First-principles data

VN (space group P-6m2, #187), Ge substitutional on vanadium
functional: r²SCAN
Bader charge of Ge: 1.40 e
magnetic moment of Ge: 0 μB
relaxation volume: 2.9 Å³
shortest Ge-N distance: 2.12 Å
shortest Ge-V distance: 2.66 Å

GaN, Ge substitutional on Ga paired with a Mg substitutional on Ga, charge 0, atom: Ge with 4 N at 1.84 to 1.90 Å, part of the defect
functional: r²SCAN
Bader charge of Ge (ground state): 2.02 e

rutile GeO2 (space group P42/mnm, #136), Sb substitutional on Ge paired with a Si substitutional on Ge, charge +1
functional: r²SCAN
Bader charge of Ge (one atom 4.2 Å from the defect's centre): 2.58 e
Bader charge of Ge (one atom 4.4 Å from the defect's centre): 2.59 e

Si0.5Ge0.5(100) surface with OH bound to the Si atom and H to the Ge atom of each dimer, on alternating sides of the row, surface Ge atom (bonded to H, Si and Ge, and to Mo of the adsorbate; 1.4 Å below the adsorbate-free surface's top heavy atom) beside reacted MoF6 (split into F5Mo (on Ge) and F (on Si)), coverage 0.82 per nm²
functional: r2SCAN on r2SCAN+rVV10 geometries
remark: one random arrangement of the alloy; other products may be lower; less sure, as electrons probably drifted into a level that the hole pulls down
Bader charge of Ge (with the core hole, counting its charge): -0.11 e

4H-SiC (space group P63mc), Ge on Si's site next to P on Si's site, 4H polytype, charge +1, on the Si site with 4 C at 1.89 to 1.90 Å and the Si site with 4 C at 1.88 to 1.89 Å, atom: Ge with 4 C at 1.95 to 1.99 Å, part of the defect
functional: r²SCAN
Bader charge of Ge (ground state): 1.50 e

clean Ge(100)-p(2×2) with buckled dimers, surface Ge atom (bonded to 3 Ge, and to P of the adsorbate; 0.5 Å below the adsorbate-free surface's top heavy atom) beside reacted PCl3 (split into Cl2P (on Ge) and Cl (on Ge)), coverage 0.78 per nm²
functional: r2SCAN on r2SCAN+rVV10 geometries
remark: other products may be lower
Bader charge of Ge (ground state): 0.15 e
Bader charge of Ge (with the core hole, counting its charge): -0.20 e

Ge on Ti's site in amorphous Ti35Al15N50, mean over sites
functional: r²SCAN
remark: a learned potential made the glass
Bader charge of Ge: 1.24 e
Bader volume of Ge: 12.5 Å³
magnetic moment of Ge: 0 μB
distance from Ge to its nearest atom: 1.92 Å

Ge interstitial in a-Ru80P20, relaxed from the largest voids, mean over sites
functional: r²SCAN
remark: a learned potential made the glass
Bader charge of Ge (at the easiest hop's saddle): 0.34 e
Bader volume of Ge (at the easiest hop's saddle): 12.5 Å³
magnetic moment of Ge (at the easiest hop's saddle): 0 μB
distance from Ge to its nearest atom (at the easiest hop's saddle): 2.34 Å

Ge interstitial in a-Ni50Zr50, relaxed from the largest voids, mean over sites
functional: r²SCAN
remark: a learned potential made the glass
Bader charge of Ge (at rest): -1.06 e
Bader volume of Ge (at rest): 19.5 Å³
magnetic moment of Ge (at rest): 0 μB
distance from Ge to its nearest atom (at rest): 2.38 Å

ZrB2 (space group P6/mmm, #191), vacancy-mediated migration of Ge, on Zr's site, paired with a vacancy of Zr
functional: r²SCAN
Bader charge of Ge (at the transition state): 0.21 e
magnetic moment of Ge (at the transition state): 0 μB
relaxation volume (at the transition state): 2.0 Å³
shortest Ge-B distance (at the transition state): 2.29 Å
shortest Ge-Zr distance (at the transition state): 2.60 Å

Ge atom occupying an Nb site in amorphous NbN, mean over sites
functional: r²SCAN
remark: a learned potential made the glass
Bader charge of Ge: 0.47 e
Bader volume of Ge: 14.3 Å³
magnetic moment of Ge: 0 μB
distance from Ge to its nearest atom: 1.99 Å

Re (space group P63/mmc), Ge migration by the vacancy mechanism, on Re's site, paired with a vacancy of Re
functional: r²SCAN
Bader charge of Ge (in the lowest state): -0.17 e
magnetic moment of Ge (in the lowest state): 0 μB
relaxation volume (in the lowest state): -4.8 Å³
shortest Ge-Re distance (in the lowest state): 2.69 Å

TiB2 (space group P6/mmm), Ge migration by the interstitial mechanism
functional: r²SCAN
Bader charge of Ge (in the lowest state): -0.74 e
magnetic moment of Ge (in the lowest state): 0 μB
relaxation volume (in the lowest state): 20.5 Å³
shortest Ge-B distance (in the lowest state): 1.94 Å
shortest Ge-Ti distance (in the lowest state): 2.45 Å